We ran B3LYP-D4/C-PCM with no outer waters on Zr(C2H3O2)(OH)(H2O)5²⁺ (aq) (dodecahedral, singlet, ligand bound by 2 carboxyl O; ligand, in any protonation state: acetate) and found that its shortest Zr–ligand bond distance among the carboxyl O donors is 2.225 Å, its longest bond distance between Zr and a carboxyl O of the ligand is 2.332 Å, its Zr–OH bond length is 1.969 Å, its shortest bond distance between zirconium and an aqua ligand is 2.250 Å and its longest Zr–water bond distance is 2.293 Å.